DFT results

With DFT-r2SCAN, we obtain for hexagonal Sc6MnBi2 [P-62m] a site-projected magnetic moment of Mn of -3.51 μB.

Calculations on tetragonal V2Pt9Zn [P4/mmm] with DFT-r2SCAN (remark: metallic, and in good metals electrons carry most of the heat) yield a B/G of 2.43, a longitudinal elastic wave velocity (vl) of 4.63 km s⁻¹, a shear sound velocity of 2.39 km s⁻¹, an average speed of sound of 2.67 km s⁻¹, a T_Debye of 324 K and a minimal lattice thermal conductivity (k_min) of 0.87 W m⁻¹ K⁻¹.